Simulation summary

ordered AlSb₀.₂₅As₀.₇₅ (No. 156); DFT-PBEsol; B0 66 GPa
GdAgPb (P63/mmc); PET-OMat-S (machine-learned potential); B0 56 GPa
WSiGe (No. 153); MACE-MPA-0 (machine-learned potential); B0 256 GPa
In2NP (P-4m2); DFT-PBE; B0 82 GPa